formula	space group	case	method	remark	result
PbCd5S3Te3	Cm, monoclinic	neutral Pb-on-Cd antisite (site 4 of 5), simulation box of 36 atoms	HISS	-	calculated largest energy gap near the Fermi level 2.016 eV; calculated energy separation between the highest filled and lowest empty states 2.016 eV
NaGaTe2	I-42d, tetragonal	-	r²SCAN	-	calculated largest energy gap near the Fermi level 1.968 eV; calculated energy separation between the highest filled and lowest empty states 1.968 eV
tetragonal scheelite BiVO4	-	-	mBEEF	-	calculated largest energy gap near the Fermi level 2.486 eV; calculated energy separation between the highest filled and lowest empty states 2.486 eV
BaHSI	P63mc, hexagonal	neutral O at an interstitial site, simulation box of 32 atoms	PBE0	-	calculated largest energy gap near the Fermi level 5.201 eV; calculated energy separation between the highest filled and lowest empty states 5.201 eV
Mg2Cd2Se3Te	Cm, monoclinic	Tl replacing Cd (next to 4 Se), 1 in every 8 substituted	HSE06	doubtful: a hybrid seldom loses a moment, so this one has probably kept a false state from its start	calculated largest energy gap near the Fermi level 1.380 eV; calculated energy separation between the highest filled and lowest empty states 0.000 eV; total magnetic moment per cell 0.000 μB; largest on-site spin moment 0.000 μB
layered hexagonal MgMoN2	-	-	DD-r2SCANH	-	calculated largest energy gap near the Fermi level 1.326 eV; calculated energy separation between the highest filled and lowest empty states 1.326 eV
WMo2S5Te	-	neutral S vacancy (site 5 of 5) in a sheet, 27-atom cell	HISS	-	calculated largest energy gap near the Fermi level 1.558 eV; calculated energy separation between the highest filled and lowest empty states 1.558 eV
macedonite (PbTiO3)	-	Cu replacing Ti, 1 in every 8 substituted	HSE06	doubtful: the moment doesn't fit the electron count, so bands are partly filled on this k-mesh	calculated largest energy gap near the Fermi level 1.428 eV; calculated energy separation between the highest filled and lowest empty states 0.000 eV; total magnetic moment per cell 2.5 μB; largest on-site spin moment 1.045 μB
Ag2HgSiSSe3	Cm, monoclinic	Br replacing S, 1 in every 4 substituted	HSE06	-	calculated largest energy gap near the Fermi level 0.860 eV; calculated energy separation between the highest filled and lowest empty states 0.000 eV
LaZn3N3	P63/mmc	neutral Zn vacancy (3-fold site), 42-atom cell	DD-RSH-CAM	doubtful	calculated largest energy gap near the Fermi level 0.642 eV
HfGe3Si2N8	R3m, rhombohedral	-	optB88-vdW	-	calculated largest energy gap near the Fermi level 1.806 eV; calculated energy separation between the highest filled and lowest empty states 1.806 eV
Ga3AlP3As	Pmm2	-	DD-RSH-CAM	-	calculated largest energy gap near the Fermi level 2.094 eV; calculated energy separation between the highest filled and lowest empty states 2.094 eV